Calculated properties

Q: What does rev-vdW-DF2 on r²SCAN+rVV10 geometries give for one Se atom on free-standing graphene with a four-atom hole (one C and its three neighbours) (remark: barely checked against measurements; a lower site may be missing)?
A: The binding energy (at its deepest site, against the free atom, positive if bound) is 3.52 eV.

Q: What does rev-vdW-DF2 on r²SCAN+rVV10 geometries give for one Ta atom adsorbed on 2% biaxially tensile-strained free-standing monolayer h-BN with a single B vacancy (remark: the same calculation in r2SCAN+rVV10 missed its lab check)?
A: The binding energy (at its deepest site, against the free atom, positive if bound) is 11.83 eV, the energy relative to the free atom (at the transition state for passing through) is -11.28 eV, the energy relative to an adatom on the pristine sheet (at its deepest site) is -11.03 eV and the energy relative to an adatom on the pristine sheet (at the transition state for passing through) is -10.48 eV.

Task: estimate the RPBE on rescaled r²SCAN geometries result for the Ru-N pair (Ru on Cu's site and interstitial N) in CuAl2 (I4/mcm) (θ phase structure, 96-site supercell) (remark: not checked against measurements).
Answer: binding energy (of the most stable configuration found, positive if they attract) 0.099 eV

Task: estimate the rev-vdW-DF2 on r²SCAN+rVV10 geometries result for isolated Cd atom on substrate-free 1T-TiS2 single layer with a cross-layer S vacancy pair on nearest-neighbour top and bottom sites (remark: the same calculation in r2SCAN+rVV10 missed its lab check; the empty opening is metastable).
Answer: binding energy (at its deepest site, against the free atom, positive if bound) 0.85 eV, energy relative to the free atom (at the transition state for passing through) 0.82 eV, energy relative to an adatom on the pristine sheet (at its deepest site) -0.54 eV and energy relative to an adatom on the pristine sheet (at the transition state for passing through) 1.13 eV

Q: What does PBEsol on rescaled r²SCAN geometries give for the Rh_Cu + H_i defect complex in Cu (No. 225) (108-site cell, d_pair = 1.73 Å, 4 host neighbors in common, CN(H–Cu) = 5) (remark: not checked against measurements)?
A: The binding energy (positive if they attract) is 0.212 eV.

Q: What does PBEsol on rescaled r²SCAN geometries give for a pair of hydrogen interstitials in Mo (No. 229) (2.75 Å pair in a 108-site cell, 4 Mo in the first shell of each H, 1 host atom common to both) (remark: not checked against measurements)?
A: The binding energy (positive if they attract) is 0.009 eV.

Q: What does r²SCAN+rVV10 give for one Sc atom on free-standing monolayer h-BN with a 21.8° tilt boundary of pentagons and heptagons, with N-N bonds (remark: this method missed its lab check)?
A: The binding energy (at its deepest site, against the free atom, positive if bound) is 3.68 eV, the energy relative to bulk Sc (at its deepest site) is 0.52 eV and the energy relative to an adatom on the pristine sheet (at its deepest site) is -3.03 eV.

Q: What does rev-vdW-DF2 on r²SCAN+rVV10 geometries give for one Y atom on free-standing monolayer 1T-SnS2 with one S vacancy in the upper face (remark: the same calculation in r2SCAN+rVV10 missed its lab check; a lower state that displaces an atom of the sheet isn't counted)?
A: The binding energy (at its deepest site, against the free atom, positive if bound) is 6.71 eV and the energy relative to an adatom on the pristine sheet (at its deepest site) is -0.69 eV.

Task: estimate the HSE06+rVV10 on r²SCAN+rVV10 geometries result for one Pb atom on free-standing monolayer 1H-MoTe2 with one Mo vacancy (remark: the same calculation in r2SCAN+rVV10 missed its lab check).
Answer: binding energy (at its deepest site, against the free atom, positive if bound) 3.84 eV, energy relative to the free atom (at the transition state for passing through) -2.13 eV, energy relative to an adatom on the pristine sheet (at its deepest site) -2.65 eV and energy relative to an adatom on the pristine sheet (at the transition state for passing through) -0.94 eV

Task: estimate the DFT-r2SCAN result for the Ti_Ru + B_i defect complex in Ru (No. 194) (4.51 Å pair in a 96-site cell, 1 host atom common to both first shells, B–Ru coordination number 6) (remark: not checked against measurements).
Answer: binding energy (positive if they attract) 0.066 eV

Task: estimate the RPBE on rescaled r²SCAN geometries result for the Cu_Rh + N_i defect complex in Rh (No. 225) (supercell size: 108 sites) (remark: not checked against measurements).
Answer: binding energy (of the most stable configuration found, positive if they attract) 0.167 eV

Q: What does DFT-r2SCAN give for the Cu-O complex (substitutional Cu and off-center substitutional O on two Ir sites) in Ir (No. 225) (108-site supercell, pair separation 3.34 Å, lattice-site separation 3.85 Å, 2 common host neighbors, O coordinated by 3 Ir) (remark: this method missed its lab check on indium's pairs in Cu and Ag; may include binding to the vacancy beside O)?
A: The binding energy (positive if they attract) is -0.018 eV.

Q: What does PBEsol on rescaled r²SCAN geometries give for a pair of carbon and hydrogen interstitials in Co (No. 225) (supercell: 108 sites, separation: 4.98 Å, shared host neighbors: none, Co neighbors: 6 for C, 6 for H) (remark: not checked against measurements)?
A: The binding energy (positive if they attract) is 0.001 eV.

Task: estimate the PBEsol on rescaled r²SCAN geometries result for the Ru-F complex (substitutional Ru and off-center substitutional F on two Al sites) in Al (No. 225) (supercell size: 108 sites) (remark: the same calculation in r2SCAN missed its lab check on indium's pairs in Cu and Ag; may include binding to the vacancy beside F; may not be converged with the k-mesh).
Answer: binding energy (of the most stable configuration found, positive if they attract) 0.121 eV

Q: What does rev-vdW-DF2 on r²SCAN+rVV10 geometries give for single Zr atom on freestanding 1T-TiS2 monolayer with one S vacancy in the top S layer (remark: the same calculation in r2SCAN+rVV10 missed its lab check; the atom pulls one of the sheet's from its place; a lower state that displaces an atom of the sheet isn't counted)?
A: The binding energy (at its deepest site, against the free atom, positive if bound) is 6.62 eV and the energy relative to an adatom on the pristine sheet (at its deepest site) is 0.28 eV.

Task: estimate the HSE06+rVV10 on r²SCAN+rVV10 geometries result for isolated Bi atom on free-standing monolayer 1H-MoS2 with one Re-for-Mo substitution (remark: the same calculation in r2SCAN+rVV10 missed its lab check; may not be converged).
Answer: binding energy (at its deepest site, against the free atom, positive if bound) 0.47 eV and energy relative to an adatom on the pristine sheet (at its deepest site) -0.10 eV

Task: estimate the DFT-r2SCAN result for the As_Si–N_Ni pair with N off-center in NiSi (No. 62) (MnP prototype, 96 atoms in the defect-free supercell) (remark: not checked against measurements; may include binding to the vacancy beside N; the interaction reaches far, so further shells and periodic images may matter).
Answer: binding energy (of the most stable configuration found, positive if they attract) 0.264 eV

Q: What does r²SCAN+rVV10 give for one Re atom on free-standing monolayer 1H-WS2 with two neighbouring empty S columns (remark: this method missed its lab check; at its deepest site the atom has taken the place of one W, which it pushed off)?
A: The binding energy (at its deepest site, against the free atom, positive if bound) is 5.25 eV, the energy relative to bulk Re (at its deepest site) is 2.71 eV and the energy relative to an adatom on the pristine sheet (at its deepest site) is -4.10 eV.

Q: What does RPBE on r²SCAN+rVV10 geometries give for Ta on free-standing pristine 1L 1H-MoS2 under +6% biaxial strain (tensile) (remark: the same calculation in r2SCAN+rVV10 missed its lab check)?
A: The binding energy (at its deepest site, against the free atom, positive if bound) is 5.37 eV.

Task: estimate the rev-vdW-DF2 on r²SCAN+rVV10 geometries result for a single F atom on freestanding graphene with a pore formed by removing one C₆ ring and replacing the 6 edge atoms with O (remark: barely checked against measurements).
Answer: binding energy (at its deepest site, against the free atom, positive if bound) 2.63 eV, energy relative to ½ F2 (at its deepest site) -1.45 eV and energy relative to an adatom on the pristine sheet (at its deepest site) -0.73 eV

Q: What does RPBE on rev-vdW-DF2 geometries give for lone strontium atom on a free-standing one-layer 1H-NbS2 membrane with one vacant S column (two S atoms missing) (remark: the same calculation in r2SCAN+rVV10 missed its lab check; a lower state that displaces an atom of the sheet isn't counted; a site away from the opening is lower)?
A: The binding energy (at its deepest site, against the free atom, positive if bound) is 4.08 eV and the energy relative to an adatom on the pristine sheet (at its deepest site) is 0.40 eV.

Task: estimate the r²SCAN+rVV10 result for S/1H-WSe2 (one S atom, pristine free-standing monolayer) (remark: barely checked against measurements; a lower state that displaces an atom of the sheet isn't counted).
Answer: binding energy (at its deepest site, against the free atom, positive if bound) 1.62 eV

Task: estimate the rev-vdW-DF2 on r²SCAN+rVV10 geometries result for isolated Nb atom on substrate-free 1T-PtS2 single layer with a cross-layer S vacancy pair on nearest-neighbour top and bottom sites (remark: the same calculation in r2SCAN+rVV10 missed its lab check; the empty opening is metastable; at its deepest site the atom has taken the place of one Pt, which it pushed off; a lower state that displaces an atom of the sheet isn't counted).
Answer: binding energy (at its deepest site, against the free atom, positive if bound) 7.46 eV

Q: What does r²SCAN+rVV10 give for one Cl atom on free-standing monolayer h-BN with a four-atom hole (one B and its three neighbours) (remark: barely checked against measurements)?
A: The binding energy (at its deepest site, against the free atom, positive if bound) is 2.34 eV, the energy relative to ½ Cl2 (at its deepest site) is -1.05 eV and the energy relative to an adatom on the pristine sheet (at its deepest site) is -1.70 eV.